Simulation summary

| formula | case | method | remark | result |
|---|---|---|---|---|
| amorphous SiOCN containing 11 atomic percent hydrogen (modeled as Si40O40N18C10H14) | one CO molecule | r²SCAN+rVV10 | not checked against measurements; the glass is a bond-switching model; for the intact gas, which may also react with the glass; in some cells the barrier is only a lower bound for its path | permeation energy barrier ΔE_perm (top of the easiest pathway through the glass, with the free gas as zero), median value for 5 cells 0.66 eV; gas permeation activation barrier with zero-point vibrational energy (free gas to the highest point on the easiest path through the amorphous matrix, median for 5 cells) 0.71 eV; energy barrier for diffusion along the easiest path through the glass (highest point minus lowest-energy site, median of 5 supercells) 1.01 eV; E_diff incl. ZPE (top of easiest path through the glass vs. lowest site, median of 5 cells) 1.04 eV |
| hydrogenated amorphous silicon carbonitride (SiCN:H) with 39% H (modelled as Si36N22C28H54) | one NH3 molecule, at one cell's bottleneck, in a ring of 13 Si, 10 C and 3 N atoms, centred 1.84 Å from the nearest atom of the undisturbed glass, closest contact H to H 2.01 Å | PBE0-D3(BJ) on r²SCAN+rVV10 geometries | not checked against measurements; the glass is a bond-switching model | energy barrier for permeation from the gas phase to the highest saddle point on the most favourable path through the glass 0.36 eV; diffusion barrier (highest point on the lowest-barrier path through the glass, relative to the lowest-energy site) 0.86 eV |
| amorphous-phase SiO2 | one triplet O2 molecule, bottleneck aperture in one simulation box, ringed by 7 Si and 7 O atoms, centered 2.25 Å from the closest atom of the empty glass, 2.52 Å O-to-O closest contact | rev-vdW-DF2 on r²SCAN+rVV10 geometries | not checked against measurements; a learned potential made the glass; the search can miss sites where the gas takes an electron or reacts | energy barrier for permeation from the gas phase to the highest saddle point on the most favourable path through the glass 0.59 eV; diffusion barrier (highest point on the lowest-barrier path through the glass, relative to the lowest-energy site) 0.81 eV |
| organosilica glass (SiCOH) with Si:CH3 = 3:1 (model composition Si30C10O55H30) | one H2O molecule, bottleneck geometry for a single cell: centre to nearest atom of the empty glass 2.58 Å, ring composition 10 Si and 10 O, shortest guest–glass separation H···O 1.86 Å | r²SCAN on r²SCAN+rVV10 geometries | not checked against measurements; the glass is a bond-switching model | energy barrier for permeation from the gas phase to the highest saddle point on the most favourable path through the glass 0.11 eV; diffusion barrier (highest point on the lowest-barrier path through the glass, relative to the lowest-energy site) 0.50 eV |
| amorphous-phase HfSiO4 | one Ne atom, diffusion bottleneck of a single cell, in an Hf3Si4O7 ring, centered 1.46 Å from the closest atom of the guest-free glass, closest contact d(Ne–O) = 2.32 Å | r²SCAN on r²SCAN+rVV10 geometries | not checked against measurements; a learned potential made the glass; the top is approximate, as no saddle converged | energy barrier for permeation from the gas phase to the highest saddle point on the most favourable path through the glass 1.33 eV; diffusion barrier (highest point on the lowest-barrier path through the glass, relative to the lowest-energy site) 1.41 eV |
| amorphous-phase ZrO2 | one Ne atom | r²SCAN on r²SCAN+rVV10 geometries | not checked against measurements; a learned potential made the glass | permeation energy barrier ΔE_perm (top of the easiest pathway through the glass, with the free gas as zero), median value for 5 cells 3.13 eV; energy barrier for diffusion along the easiest path through the glass (highest point minus lowest-energy site, median of 5 supercells) 2.48 eV |
| a-C:H with 36 at.% H (modeled as C96H54) | one HCl molecule, in the bottleneck ring (17 C) of one supercell, centered 1.51 Å from the nearest atom of the undistorted network, nearest contact 1.92 Å (H–C) | rev-vdW-DF2 on r²SCAN+rVV10 geometries | not checked against measurements; the glass is a bond-switching model; for the intact gas, which may also react with the glass | energy barrier for permeation from the gas phase to the highest saddle point on the most favourable path through the glass 2.46 eV; diffusion barrier (highest point on the lowest-barrier path through the glass, relative to the lowest-energy site) 2.70 eV |
| amorphous SiBCN containing 8 atomic percent hydrogen (modeled as Si28B24N54C8H10) | one CH4 molecule, at one cell's bottleneck, in a ring of 3 Si, 4 B, 1 C and 6 N atoms, centred 1.37 Å from the nearest atom of the undisturbed glass, closest contact H to H 1.90 Å | PBE0-D3(BJ) on r²SCAN+rVV10 geometries | not checked against measurements; the glass is a bond-switching model; for the intact gas, which may also react with the glass | energy barrier for permeation from the gas phase to the highest saddle point on the most favourable path through the glass 2.56 eV; diffusion barrier (highest point on the lowest-barrier path through the glass, relative to the lowest-energy site) 3.02 eV |
| a-SiCN:H (21 at.% H, Si46N32C26H28) | one Ar atom, bottleneck in one cell, ring of 8 Si + 4 C + 4 N, center 1.57 Å from the closest atom of the pristine glass, closest contact d(Ar–H) = 2.12 Å | r²SCAN+rVV10 | not checked against measurements; the glass is a bond-switching model | energy barrier for permeation from the gas phase to the highest saddle point on the most favourable path through the glass 1.99 eV; diffusion barrier (highest point on the lowest-barrier path through the glass, relative to the lowest-energy site) 2.29 eV; zero-point vibrational energy correction to the permeation barrier height 0.03 eV |
| amorphous organosilicate dielectric (SiCOH) averaging 0.67 methyl groups per silicon atom (simulated as Si27C18O45H54) | one He atom, bottleneck of one cell, d(center–nearest atom) = 2.15 Å in the unperturbed host, guest–host d_min = 2.47 Å for He···H | PBE0-D3(BJ) on r²SCAN+rVV10 geometries | not checked against measurements; the glass is a bond-switching model; the gas only turns or shifts at the saddle; a lower path may be missing | energy barrier for permeation from the gas phase to the highest saddle point on the most favourable path through the glass 0.04 eV; diffusion barrier (highest point on the lowest-barrier path through the glass, relative to the lowest-energy site) 0.09 eV |
| amorphous SiO2 with one OH group to six Si (modelled as Si36O75H6) | one CO molecule | rev-vdW-DF2 on r²SCAN+rVV10 geometries | not checked against measurements; the glass is a bond-switching model; in some cells one of the path's saddles is unconfirmed, so the barrier may be too low, or what the saddle joins is unconfirmed, or the top is approximate, as no saddle converged | permeation energy barrier ΔE_perm (top of the easiest pathway through the glass, with the free gas as zero), median value for 5 cells 0.63 eV; energy barrier for diffusion along the easiest path through the glass (highest point minus lowest-energy site, median of 5 supercells) 0.89 eV |
| amorphous-phase HfO2 | one He atom, bottleneck geometry for a single cell: centre to nearest atom of the empty glass 1.89 Å, ring composition 4 Hf and 4 O, shortest guest–glass separation He···O 2.09 Å | r²SCAN on r²SCAN+rVV10 geometries | not checked against measurements; a learned potential made the glass; the top is approximate, as no saddle converged | energy barrier for permeation from the gas phase to the highest saddle point on the most favourable path through the glass 1.52 eV; diffusion barrier (highest point on the lowest-barrier path through the glass, relative to the lowest-energy site) 1.38 eV |
| organosilicate glass (SiCOH) with one methyl group to each Si (modelled as Si22C22O33H66) | one CO molecule, at one cell's bottleneck, centred 1.36 Å from the nearest atom of the undisturbed glass, closest contact C to H 2.55 Å | rev-vdW-DF2 on r²SCAN+rVV10 geometries | not checked against measurements; the glass is a bond-switching model; a lower path may be missing; the top is approximate, as no saddle converged | energy barrier for permeation from the gas phase to the highest saddle point on the most favourable path through the glass 0.23 eV; diffusion barrier (highest point on the lowest-barrier path through the glass, relative to the lowest-energy site) 0.44 eV |
| amorphous organosilicate dielectric (SiCOH) with a CH2 bridge fraction of 0.25 (model composition Si32C16O48H32) | one CO2 molecule, diffusion bottleneck in a single cell, Si7O7 ring, centred 2.45 Å from the closest atom of the pristine glass, closest contact O···H at 2.58 Å | r²SCAN+rVV10 | not checked against measurements; the glass is a bond-switching model | energy barrier for permeation from the gas phase to the highest saddle point on the most favourable path through the glass 0.07 eV; diffusion barrier (highest point on the lowest-barrier path through the glass, relative to the lowest-energy site) 0.48 eV; zero-point vibrational energy correction to the permeation barrier height 0.04 eV |
| amorphous-phase Si4O5N2 | one CO2 molecule, diffusion bottleneck of a single cell, in an Si8N4O4 ring, centered 1.93 Å from the closest atom of the guest-free glass, closest contact d(C–O) = 2.29 Å | r²SCAN on r²SCAN+rVV10 geometries | not checked against measurements; a learned potential made the glass; for the intact gas, which may also react with the glass | energy barrier for permeation from the gas phase to the highest saddle point on the most favourable path through the glass 3.13 eV; diffusion barrier (highest point on the lowest-barrier path through the glass, relative to the lowest-energy site) 3.11 eV |
| fluorinated silicate glass (SiOF) containing 7 at.% F (Si36F8O68 cell) | one NH3 molecule, bottleneck of one cell, d(center–nearest atom) = 2.26 Å in the unperturbed host, guest–host d_min = 2.19 Å for H···O | rev-vdW-DF2 on r²SCAN+rVV10 geometries | not checked against measurements; the glass is a bond-switching model; a lower path may be missing | energy barrier for permeation from the gas phase to the highest saddle point on the most favourable path through the glass 0.27 eV; diffusion barrier (highest point on the lowest-barrier path through the glass, relative to the lowest-energy site) 0.77 eV |
| amorphous Si$_{2}$N$_{2}$O network | one Ne atom, in the ring of 5 Si, 4 N and 1 O forming one cell's limiting constriction, whose centre lies 1.85 Å from the nearest atom of the undistorted network, shortest contact 2.19 Å for Ne···O | r²SCAN+rVV10 | not checked against measurements; a learned potential made the glass | energy barrier for permeation from the gas phase to the highest saddle point on the most favourable path through the glass 2.24 eV; diffusion barrier (highest point on the lowest-barrier path through the glass, relative to the lowest-energy site) 2.38 eV; zero-point vibrational energy correction to the permeation barrier height 0.05 eV |
| glassy phosphosilicate network of composition Si32P4O74 with 0.125 P atoms per Si | one CH4 molecule | r²SCAN on r²SCAN+rVV10 geometries | not checked against measurements; the glass is a bond-switching model; in some cells the gas only turns or shifts at the saddle, or counted from a lower form of the glass, or one of the path's saddles is unconfirmed, so the barrier may be too low | permeation energy barrier ΔE_perm (top of the easiest pathway through the glass, with the free gas as zero), median value for 5 cells 1.55 eV; energy barrier for diffusion along the easiest path through the glass (highest point minus lowest-energy site, median of 5 supercells) 1.59 eV |
| amorphous SiC:H with a hydrogen content of 42 at.% (simulation cell Si40C44H60) | one CO2 molecule, bottleneck of one cell, d(center–nearest atom) = 1.73 Å in the unperturbed host, guest–host d_min = 2.02 Å for O···H | rev-vdW-DF2 on r²SCAN+rVV10 geometries | not checked against measurements; the glass is a bond-switching model; for the intact gas, which may also react with the glass | energy barrier for permeation from the gas phase to the highest saddle point on the most favourable path through the glass 1.28 eV; diffusion barrier (highest point on the lowest-barrier path through the glass, relative to the lowest-energy site) 1.38 eV |
| borophosphosilicate glass with three B and two P to 14 Si (modelled as Si28B6P4O75) | one Xe atom, at one cell's bottleneck, in a ring of 5 Si, 2 B and 7 O atoms, centred 2.01 Å from the nearest atom of the undisturbed glass, closest contact Xe to O 2.71 Å | PBE0-D3(BJ) on r²SCAN+rVV10 geometries | not checked against measurements; the glass is a bond-switching model; bonds of the glass change; counted from a lower form of the glass | energy barrier for permeation from the gas phase to the highest saddle point on the most favourable path through the glass 3.35 eV; diffusion barrier (highest point on the lowest-barrier path through the glass, relative to the lowest-energy site) 3.48 eV |
| hydrogenated amorphous silicon nitride (a-SiN:H, 20 at.% H, Si44N62H26 supercell) | one N2 molecule, diffusion bottleneck in a single cell, Si6N6 ring, centred 1.07 Å from the closest atom of the pristine glass, closest contact N···H at 2.14 Å | rev-vdW-DF2 on r²SCAN+rVV10 geometries | not checked against measurements; the glass is a bond-switching model; for the intact gas, which may also react with the glass | energy barrier for permeation from the gas phase to the highest saddle point on the most favourable path through the glass 3.65 eV; diffusion barrier (highest point on the lowest-barrier path through the glass, relative to the lowest-energy site) 4.01 eV |
| amorphous BN with sp² bonding | one Kr atom, at the migration bottleneck of one model cell, inside a ring containing 6 B and 6 N, centre 1.77 Å from the nearest atom of the guest-free glass, minimum guest–host distance 2.45 Å (Kr–B) | PBE0-D3(BJ) on r²SCAN+rVV10 geometries | not checked against measurements; the glass is a bond-switching model | energy barrier for permeation from the gas phase to the highest saddle point on the most favourable path through the glass 5.88 eV; diffusion barrier (highest point on the lowest-barrier path through the glass, relative to the lowest-energy site) 6.25 eV |